First-principles data

According to LC-ωPBE-D3(BJ)/SMD//B3LYP-D4 with no outer waters and a literature proton hydration energy, [WOF3(OH)(H2O)] = [WO2F3(H2O)]⁻ + H⁺ in aqueous solution (remark: the same calculation in ωB97M-V/SMD missed its lab check; the method's mean absolute error on like measurements is 4.1 log units) has an acid ionization constant (pK_a) at 25 °C of -2.2.

According to DLPNO-CCSD(T)/CBS//B3LYP-D4 plus ωB97M-V/SMD solvation with no outer waters and a literature proton hydration energy, the dissociation of [VOF2(HF)(H2O)2]⁺ into [VOF3(H2O)2] and H⁺ in aqueous solution (remark: the same calculation in ωB97M-V/SMD missed its lab check; the method's mean absolute error on like measurements is 4.4 log units) has an acid ionization constant (pK_a) at 25 °C of -18.2.

At the r²SCAN-D4/SMD//B3LYP-D4 with no outer waters and a literature proton hydration energy level, the aqueous equilibrium [Cu(C6H6O7)(H2O)3] ⇌ [Cu(C6H5O7)(H2O)3]⁻ + H⁺ (ligand, in any protonation state: citrate) (remark: the same calculation in ωB97M-V/SMD missed its lab check; the method's mean absolute error on like measurements is 4.0 log units) shows an acid ionization constant (pK_a) at 25 °C of 4.6.

At the DLPNO-CCSD(T)/CBS//B3LYP-D4 plus ωB97M-V/SMD solvation with no outer waters and a literature proton hydration energy level, the aqueous protolytic equilibrium [Pt(H2O)4]²⁺ ⇄ [Pt(OH)(H2O)3]⁺ + H⁺ (remark: the same calculation in ωB97M-V/SMD missed its lab check; the method's mean absolute error on like measurements is 4.4 log units) shows an acid ionization constant (pK_a) at 25 °C of -1.9.